Simulation summary

- clean (111) surface of copper, tetrakis(dimethylamido)hafnium adsorbed on a full inhibitor layer of isopropanol (bound by iPrOH → C3H7O* + ½ H2; 3.4 per nm²), supercell area 1.48 nm², p_gas = 10 Pa: transition-state theory on optB88-vdW//r2SCAN+rVV10 (remark: not checked against measurements; with estimated vibrations) common logarithm of the fraction of sites occupied by the intact molecule at equilibrium at 250 °C, disregarding reactions -8.1
- clean (110) surface of tungsten, ZrCl4 adsorbed on a full inhibitor layer of aniline (bound by aniline → C6H6N* + ½ H2; 2.7 per nm²), less one molecule per cell,, supercell area 1.48 nm², p_gas = 10 Pa: transition-state theory on rev-vdW-DF2//r2SCAN+rVV10 (remark: not checked against measurements; with estimated vibrations) common logarithm of the fraction of sites occupied by the intact molecule at equilibrium at 250 °C, disregarding reactions 0.0
- clean (100) surface of TiN, reaction Ru(EtCp)(NC4H4) → C11H12NRu* + H* (by C-H scission, on the surface's metal atoms; Ru(EtCp)(NC4H4) = (ethylcyclopentadienyl)(pyrrolyl)ruthenium) at a full inhibitor layer of acetic acid (bound by AcOH → C2H3O2* + ½ H2; 5.6 per nm²), less one molecule per cell,, supercell area 1.78 nm², p_gas = 10 Pa: transition-state theory on r2SCAN+rVV10 (remark: not checked against measurements; assumes that the H is carried off; from a constrained structure, not a true saddle; its electronic state is in doubt; other bonds change too; with estimated vibrations) log10 of net reaction events per site per second at 150 °C, disregarding competing reactions -7.2, log10 of net reaction events per site per second at 250 °C, disregarding competing reactions -3.9, log10 of net reaction events per site per second at 350 °C, disregarding competing reactions -3.3
- native-oxide model for ruthenium consisting of a disordered RuO₂ layer on Ru(0001) with 3.8 OH per square nanometre, reaction C4H12NSi* + H2 → C4H13NSi + H* at a full inhibitor layer of bis(dimethylamino)dimethylsilane (bound by SiMe2(NMe2)2 + H* → SiC4H12N* + C2H7N; 1.9 per nm²), slab cell with a surface area of 1.57 nm²: optB88-vdW//r2SCAN+rVV10 (remark: r2SCAN+rVV10 missed its lab check on layers' densities and losses; its electronic state is in doubt; one patch of a glass that a learned potential made; the reference surface relaxed to a lower form) activation energy from the adsorbed state 2.13 eV, transition-state energy relative to the separated reactants 2.05 eV, adsorbed-product state energy with respect to the isolated reactants 0.53 eV, E(separated products) − E(separated reactants) 2.59 eV, annealed-surface reaction energy, separated reactants to separated products 2.27 eV, desorption energy of the gaseous by-product 2.05 eV
- amorphous HfO₂ with 6.7×10¹⁴ OH/cm², (cyclopentadienyl)trimethoxohafnium adsorbed on a full inhibitor layer of butanethiol (bound by BuSH + OH* → C4H9S* + H2O; 3.3 per nm²), slab cell with a surface area of 1.19 nm²: transition-state theory on HSE06-D3(BJ)//r2SCAN+rVV10 (remark: not checked against measurements; one patch of a glass that a learned potential made; with estimated vibrations) Arrhenius E_des for intact molecular desorption at 250 °C 0.66 eV, log10 k_des (k_des in s⁻¹) for desorption of the intact molecule at 150 °C 10.4, log10 k_des (k_des in s⁻¹) for desorption of the intact molecule at 250 °C 12.0, log10 k_des (k_des in s⁻¹) for desorption of the intact molecule at 350 °C 13.0
- amorphous TiO₂ with 4.1 OH per nm² after the reaction O-H* + Mo(PhEt)2 → O-Mo(PhEt)(PhEt·H)*, reaction Mo(PhEt)(PhEt·H)* + H2 → MoH(PhEt)* + PhEt·H2, supercell area 1.46 nm², p_gas = 10 Pa: transition-state theory on rev-vdW-DF2//r2SCAN+rVV10 (remark: not checked against measurements; one patch of a glass that a learned potential made; other bonds change too; the precursor's own reaction is doubtful) k_B T² d ln k_des/dT for the gaseous product at 250 °C 0.68 eV, decadic logarithm of the rate constant for release of the gaseous product from the surface in s⁻¹ at 250 °C 12.5
- methylated amorphous SiO₂ as a model for SiOCH, with 2.8 Si–CH₃ nm⁻² and 1.4 OH nm⁻², H2 adsorbed on a full inhibitor layer of butyltrihydroxysilane (bound by Si(nBu)(OH)3 → SiC4H11O3* + H*; 2.8 per nm²), supercell area 1.45 nm², p_gas = 10 Pa: transition-state theory on rev-vdW-DF2//r2SCAN+rVV10 (remark: r2SCAN+rVV10 missed its lab check on layers' densities and losses; one patch of a glass that a learned potential made; the slab may have a lower form) common logarithm of the fraction of sites occupied by the intact molecule at equilibrium at 250 °C, disregarding reactions -7.2
- clean (0001) surface of ruthenium, reaction Ru(acac)3 → C15H20O6Ru* + H* (by C-H scission; Ru(acac)3 = tris(acetylacetonato)ruthenium) at a full inhibitor layer of bis(dimethylamino)dimethylsilane (bound by SiMe2(NMe2)2 → SiC6H17N2* + ½ H2; 1.9 per nm²), supercell area 1.57 nm², p_gas = 10 Pa: transition-state theory on rev-vdW-DF2//r2SCAN+rVV10 (remark: not checked against measurements; assumes that the H is carried off; with estimated vibrations) log10 of net reaction events per site per second at 150 °C, disregarding competing reactions -3.6, log10 of net reaction events per site per second at 250 °C, disregarding competing reactions -4.2, log10 of net reaction events per site per second at 350 °C, disregarding competing reactions -4.6